Calculated properties

ThIr (Cmcm), Cd(Ir) center, substitution level 1/12
functional: GGA-PBEsol
substitution energy: 1.9 eV

Ge4Si (I-4m2), P(Si) center, substitution level 1/6
functional: GGA-PBEsol
substitution energy: 0.5 eV